Calculated properties

With r2SCAN meta-GGA, we obtain for Cu diffusion along the coincidence interface of Ru(0001) with Ti(0001) (16:13 surface unit cells, twist angle 13.9°, in-plane strain in Ti of 2.2% and 2.2%) (remark: this method missed its lab check; an idealized interface; metastable, as the host can rebuild around the defect) a ΔE_int for Cu (interstitial or interstitialcy, relative to the most stable Cu state there) of 0.28 eV.